First-principles data

TaFe₆Si₆ [No. 65] was studied in PBE (remark: doubtful), where its volume equals 12.2 Å³/atom.

Within r2SCAN, Cd₃S₂Se [No. 164] is found to have a volume of 21.2 Å³/atom.